Calculated properties

Compound & Space group & Method & Result \\
\hline
Bi4Te3Se3 & R3m & r²SCAN+rVV10 & gap slope with pressure -116 meV/GPa; calculated gap slope with log volume 3.36 eV; calculated least direct gap slope with log volume 3.36 eV; hydrostatic bulk modulus 29.0 GPa \\
orthorhombic CoPO4 & Cmcm & r²SCAN+U & gap slope with pressure -2.4 meV/GPa; calculated gap slope with log volume 0.23 eV; calculated least direct gap slope with log volume -0.74 eV; log moment slope with log volume 0.01; hydrostatic bulk modulus 95.7 GPa \\
Mg3V4(PO4)6 & P-1 & r²SCAN+U & gap slope with pressure 1.2 meV/GPa; calculated gap slope with log volume -0.16 eV; calculated least direct gap slope with log volume -0.14 eV; log moment slope with log volume 0.12; hydrostatic bulk modulus 129 GPa \\
monoclinic C9H24Ga2N2 & P2/c & r²SCAN+rVV10 & gap slope with pressure 217 meV/GPa; calculated gap slope with log volume -2.16 eV; calculated least direct gap slope with log volume -2.32 eV; hydrostatic bulk modulus 10.0 GPa \\